{"compound": "N on O's site in amorphous InGaZnO4 of low density (5.24 g/cm³)", "system": "at an O site originally bonded to Zn at 1.86 Å, Zn at 1.89 Å, In at 2.05 Å", "method": "DD-PBE0", "remark": "a learned potential made the glass; not checked against measurements, and a related check on crystals missed; one site in one model", "O-vacancy filling reaction energy vs. ½N2 (q_empty = 0, q_filled = -1, EF at CBM, favorable below zero) [eV]": 0.00, "O-vacancy filling reaction energy vs. ½N2 (q_empty = +2, q_filled = -1, EF at CBM, favorable below zero) [eV]": -1.62}